Simulation summary

Compound  Space group  Functional  Result
quadruple perovskite CaCu3Fe4O12  Im-3, cubic  r2SCAN+U  magnitude of C_Q(Cu) 69.0 MHz; position of the highest-frequency peak in the copper NQR spectrum 34.7 MHz; electric field gradient V_zz at Fe -3.25 ×10²¹ V/m²; asymmetry parameter η of the Fe EFG tensor 0.28; electric field gradient V_zz at O -10.6 ×10²¹ V/m²; asymmetry parameter η of the O EFG tensor 0.29
Pt3V2S8  Pbam, orthorhombic  r2SCAN shifted to the HSE06 gap  computed energy difference ΔE (absorption onset minus band gap) 0.23 eV; direct absorption onset at α = 10 μm⁻¹ 1.07 eV; direct absorption coefficient at 589 nm 26 per μm; ideal solar cell efficiency for a 0.5 μm thick absorber with direct absorption only 22.1 %